DFT results

Calculations on BrSbSr4Te2 (space group No. 139) with r²SCAN+rVV10 yield a nearest neighbours (Sr–Sb) of 3.21 Å, a nearest neighbours (Sr–Br) of 3.30 Å and a nearest neighbours (Sr–Te) of 3.30 Å.
Calculations on F6FrMn2 (space group No. 227) with r²SCAN+U yield a nearest neighbours (Mn–F) of 2.00 Å and a nearest neighbours (Fr–F) of 3.29 Å.
With r²SCAN, we obtain for Cu4RhTa (space group No. 216) a nearest neighbours (Cu–Cu) of 2.36 Å, a nearest neighbours (Rh–Cu) of 2.78 Å and a nearest neighbours (Ta–Cu) of 2.78 Å.
Calculations on La6S12U (space group No. 148) with r²SCAN+rVV10 yield a nearest neighbours (U–S) of 2.56 Å and a nearest neighbours (La–S) of 2.80 Å.
Calculations on Ca2Ge4Pt3Ru (space group No. 115) with r²SCAN yield a nearest neighbours (Pt–Ge) of 2.49 Å, a nearest neighbours (Ru–Ge) of 2.49 Å and a nearest neighbours (Ca–Pt) of 3.22 Å.
Calculations on Ac4AsSSe2 (space group No. 10) with r²SCAN+rVV10 yield a nearest neighbours (Ac–S) of 3.07 Å, a nearest neighbours (Ac–As) of 3.10 Å and a nearest neighbours (Ac–Se) of 3.17 Å.
Calculations on CaLa2Au2 (space group P4/mbm) with r²SCAN yield a nearest neighbours (La–Au) of 3.17 Å and a nearest neighbours (Ca–Au) of 3.30 Å.
With r²SCAN, we obtain for K3NS2O6·H2O (space group No. 2) a nearest neighbours (H–O) of 0.97 Å, a nearest neighbours (S–O) of 1.47 Å, a nearest neighbours (N–S) of 1.60 Å and a nearest neighbours (K–O) of 2.65 Å.
Calculations on AgSnY (space group No. 189) with r²SCAN yield a nearest neighbours (Ag–Sn) of 2.84 Å and a nearest neighbours (Y–Sn) of 3.14 Å.
With r²SCAN, we obtain for Ga3Rh5 (space group No. 65) a nearest neighbours (Rh–Ga) of 2.49 Å and a nearest neighbours (Rh–Rh) of 2.64 Å.
Calculations on AgCaMg (space group No. 189) with r²SCAN yield a nearest neighbours (Mg–Ag) of 2.88 Å and a nearest neighbours (Ca–Ag) of 3.15 Å.
Calculations on CFe2SiY (space group No. 63) with r²SCAN yield a nearest neighbours (Fe–C) of 1.82 Å, a nearest neighbours (Fe–Si) of 2.38 Å and a nearest neighbours (Y–C) of 2.56 Å.
Calculations on Br6CsInU (space group No. 163) with r²SCAN+U yield a nearest neighbours (U–Br) of 2.80 Å, a nearest neighbours (In–Br) of 3.27 Å and a nearest neighbours (Cs–Br) of 3.65 Å.
With r²SCAN, we obtain for AlAs2Sc6 (space group No. 189) a nearest neighbours (Sc–Al) of 2.76 Å and a nearest neighbours (Sc–As) of 2.77 Å.
Calculations on Co2FeHf8 (space group No. 12) with r²SCAN yield a nearest neighbours (Hf–Co) of 2.42 Å and a nearest neighbours (Hf–Fe) of 2.61 Å.
Calculations on As4SnTe7 (space group No. 164) with r²SCAN+rVV10 yield a nearest neighbours (As–Te) of 2.83 Å and a nearest neighbours (Sn–Te) of 3.09 Å.
Calculations on CsNpO8S2 (space group No. 14) with r²SCAN+U yield a nearest neighbours (S–O) of 1.47 Å, a nearest neighbours (Np–O) of 2.47 Å and a nearest neighbours (Cs–O) of 3.13 Å.
Calculations on Co3Be2Si (space group P-3m1) with r²SCAN yield a nearest neighbours (Co–Be) of 2.23 Å and a nearest neighbours (Co–Si) of 2.28 Å.
With r²SCAN+rVV10, we obtain for C10H18O7 (space group No. 4) a nearest neighbours (H–O) of 0.98 Å, a nearest neighbours (C–H) of 1.09 Å and a nearest neighbours (C–O) of 1.21 Å.
With r²SCAN, we obtain for Np2O7Rb2 (space group No. 74) a nearest neighbours (Np–O) of 1.83 Å and a nearest neighbours (Rb–O) of 2.75 Å.
With r²SCAN, we obtain for La5Mg8Sn8 (space group No. 12) a nearest neighbours (Mg–Sn) of 2.80 Å and a nearest neighbours (La–Sn) of 3.26 Å.
Calculations on PbSi7P10 (space group P1) with r²SCAN yield a nearest neighbours (Si–P) of 2.22 Å and a nearest neighbours (Pb–P) of 2.78 Å.
With r²SCAN+rVV10, we obtain for C18H8F6N2 (space group P21/c) a nearest neighbours (C–H) of 1.08 Å, a nearest neighbours (C–N) of 1.16 Å, a nearest neighbours (C–F) of 1.34 Å and a nearest neighbours (C–C) of 1.37 Å.
Calculations on double perovskite Ca2FeIrO6 with r²SCAN+U yield a nearest neighbours (Ir–O) of 1.93 Å, a nearest neighbours (Fe–O) of 1.99 Å and a nearest neighbours (Ca–O) of 2.31 Å.
Calculations on MgZrIrPt (space group I-4m2) with r²SCAN yield a nearest neighbours (Mg–Ir) of 2.80 Å, a nearest neighbours (Mg–Pt) of 2.80 Å and a nearest neighbours (Zr–Ir) of 2.80 Å.
With r²SCAN, we obtain for AgCaPtSr (space group No. 216) a nearest neighbours (Ca–Pt) of 3.17 Å, a nearest neighbours (Sr–Ag) of 3.17 Å and a nearest neighbours (Sr–Pt) of 3.17 Å.
With r²SCAN+rVV10, we obtain for Au2NpRbSb2 (space group No. 164) a nearest neighbours (Au–Sb) of 2.71 Å, a nearest neighbours (Np–Au) of 3.20 Å and a nearest neighbours (Rb–Sb) of 3.73 Å.
Calculations on HfNb (space group No. 11) with r²SCAN yield a nearest neighbours (Nb–Nb) of 2.77 Å and a nearest neighbours (Hf–Nb) of 2.94 Å.
With r²SCAN+U, we obtain for CaNi2O5 (space group No. 59) a nearest neighbours (O–O) of 1.47 Å, a nearest neighbours (Ni–O) of 1.81 Å and a nearest neighbours (Ca–O) of 2.30 Å.
Calculations on Ho6NpO12 (space group R-3) with r²SCAN yield a nearest neighbours (Np–O) of 2.07 Å and a nearest neighbours (Ho–O) of 2.20 Å.
With r²SCAN, we obtain for hcp Ni a nearest neighbours (Ni–Ni) of 2.45 Å.
With r²SCAN+U, we obtain for BaCu3V2O8(OH)2 (space group P-1) a nearest neighbours (O–H) of 1.01 Å, a nearest neighbours (V–O) of 1.67 Å, a nearest neighbours (Cu–O) of 1.90 Å and a nearest neighbours (Ba–O) of 2.72 Å.